DFT results

With r²SCAN ΔSCF on r²SCAN+rVV10 geometries, we obtain for a surface Hf atom (bonded to 3 O and 4 F, and to N of the adsorbate; 2.0 Å below the adsorbate-free surface's top heavy atom) beside intact adsorbed HNMe2 on fluorinated m-HfO₂(-111) at a coverage of 18.3 F atoms nm⁻² (adsorbed at a surface density of 0.76 × 10¹⁴ per cm²) (remark: its lab check passed, but had no case like this; the surface is metastable, as it has a lower form; a bond of the surface opens; less sure for a transition metal in a compound) a core-level Hf 4f7/2 binding-energy shift (relative to the substrate's own line) of 0.97 eV, an initial-state part of the Hf 4f7/2 shift (relative to the substrate's own line) of 0.81 eV and a final-state (screening) part of the Hf 4f7/2 shift (relative to the substrate's own line) of 0.16 eV.
Calculations on a Hf atom (bonded to 4 O, and to Ru of the surface) of intact adsorbed Hf(OtBu)4 on bare Ru(0001) (coverage 0.63 per nm²) with r²SCAN ΔSCF on r²SCAN+rVV10 geometries (remark: not checked against measurements; less sure for a transition metal in a compound) yield a core-level Hf 4f7/2 binding-energy shift (relative to Hf bonded to 4 O in gaseous Hf(OtBu)4, after adding the adsorbate-free surface's work function) of -0.69 eV, an initial-state part of the Hf 4f7/2 shift (relative to Hf bonded to 4 O in gaseous Hf(OtBu)4, after adding the adsorbate-free surface's work function) of 1.86 eV and a final-state (screening) part of the Hf 4f7/2 shift (relative to Hf bonded to 4 O in gaseous Hf(OtBu)4, after adding the adsorbate-free surface's work function) of -2.55 eV.